Simulation summary

Crystal, Space group, Theory, Remark, Result
LiCuInAlTeS3, No. 1, vdW-DF2, doubtful, harmonic mean of the directional hole effective masses 0.595 mₑ
Ba2SrO3, No. 71, r2SCAN, doubtful, harmonic mean of the directional hole effective masses 0.978 mₑ
Ag3NbS2TeSe, No. 8, r2SCAN, -, harmonic mean of the directional hole effective masses 0.636 mₑ; ω_max(Γ) of the simulation cell 392.2 cm⁻¹; mixing enthalpy with respect to Cmm2 Ag3NbS2Se2 and Cmm2 Ag3NbS2Te2 -3.349 meV atom⁻¹
InGe2NbO8, No. 119, mBJ, doubtful, harmonic mean of the directional hole effective masses 1.317 mₑ